With DFT-PBEsol, we obtain for ordered Si0.5Sn0.5 in R-3m a cell parameter a of 4.240 Å and a lattice parameter c of 20.70 Å.
Calculations on the (001) surface of rock-salt ZrN in Fm-3m (9.1 Å film) with DFT-PBEsol yield an E_vac − E_F of 2.20 eV. In experiments on ZrN (Fm-3m), the work function is 3.9 eV.
With DFT-PBE, we obtain for the neutral point defect V_Ge in Ge3N4 in I-43d (supercell size: 28 atoms) a net magnetic moment of the simulation cell (spin only) of 4 μB.
Calculations on a two-dimensional structure of CdI2-type VTe2 (1-layer) with PBE+D3(BJ) yield an E_f of -0.16 eV per atom.
With HSE06@PBE, we obtain for the (010) surface of HfZrO4 in Pmmn (5.4 Å film) an electron affinity χ of 1.67 eV.
Calculations on P substituting for S (next to 3 W) in NbWS4 in P-6m2 (25% P) with optB88-vdW yield a near-Fermi-level density of states (DOS, window half-width ≈ 0.4 eV) of 0.161 states/eV per atom.
With DFT-PBE, we obtain for ordered Sn0.25Si0.75C in R3m a computed largest E_g near the Fermi energy of 0.584 eV and a computed occupied-unoccupied gap of 0.584 eV.
Calculations on Ga3AlP4 in Amm2 with PBE0@PBE yield a computed band gap of 2.91 eV.
With PET-OMAD-S (machine-learned potential), we obtain for the (100) facet of AgKSb2S4 in C2 (slab thickness = 10.2 Å) a surface formation energy of 0.16 J/m^2.
Calculations on RhBaSrO4 in I4mm with hybrid DFT (HSE06) (remark: doubtful) yield a net magnetization of 0.14 μB/atom.
Calculations on the (010) facet of WTa in Cmmm (slab thickness = 6.9 Å) with DFT-PBE yield an average distance from each atom to its closest neighbor of 2.760 Å, a film thickness (nucleus to nucleus) of 4.661 Å and a shortest interatomic contact of 2.723 Å.
Calculations on the neutral point defect Si_i in Ge2Si in P3m1 (Si-rich case, periodic cell with 36 atoms) with DFT-PBE yield a formation energy E_f of 3.50 eV.